First-principles data

compound  space group  system  theory  remark  E_surf [J m⁻²]
tetragonal Fe₃Pd₈  I4/mmm  (001)-oriented surface  r²SCAN  -  1.42
trigonal Tm₂O₂S  P3̄m1  (011̄1)-oriented surface  r²SCAN  -  0.87
monoclinic BeSiSbP  Cc  (111̄)-oriented surface  r²SCAN  may be polar  1.04
orthorhombic NbSe₅  Cmcm  (010)-oriented surface  r2SCAN+rVV10  -  0.15
RbNbS5  P21/c  (100) surface  r²SCAN  -  0.10
tetragonal Fe₂NiB  I4̄  (121)-oriented surface  r²SCAN  -  2.62
cubic ScTaRu₂  Fm3̄m  (331)-oriented surface  r²SCAN  -  2.71
cubic Rb₆MgCl₈  Fm3̄m  (211)-oriented surface  r²SCAN  -  0.24
monoclinic Cs₂TiSe₄  C2/m  (110)-oriented surface  r2SCAN+rVV10  -  0.22
CdIn2Pb3  Cmmm  (131) surface  r²SCAN  perhaps lowered by a distortion  0.32
rhombohedral CaTiO₃  R3̄c  (123̄2)-oriented surface  r²SCAN  -  1.27
orthorhombic InAl₂P₃  Imm2  (011)-oriented surface  r²SCAN  may be polar  1.16
orthorhombic Ca₃Ag₆In₅  Immm  (001)-oriented surface  r²SCAN  -  0.79
orthorhombic MgCd₃S₄  Pmn2₁  (100)-oriented surface  r2SCAN+rVV10  -  0.60
orthorhombic Ti₃GaC  Cmcm  (150)-oriented surface  r²SCAN  -  2.22
rhombohedral In₃Te  R3̄m  (101̄7)-oriented surface  r2SCAN+rVV10  -  0.49
In6Si2O7  P-3  (10-10) surface  r²SCAN  -  0.25
κ-Hf₉Mo₄Co  -  (202̄1)-oriented surface, spin-restricted  r²SCAN  -  2.34
orthorhombic SrBi₄Ti₄O₁₅  Cmcm  (111)-oriented surface  r²SCAN  -  0.85
Pd4Cu3  C2/m  (101) surface  r²SCAN  -  1.64
orthorhombic NbI₂Br₂  Immm  (010)-oriented surface  r2SCAN+rVV10  -  0.16
CaZn2O3  Cmc21  (100) surface  r²SCAN  -  1.07
orthorhombic Sr₂F₅  Ibam  (130)-oriented surface  r²SCAN  -  0.52
perovskite SrIrO3  Pnma  (120) surface  r²SCAN  -  1.26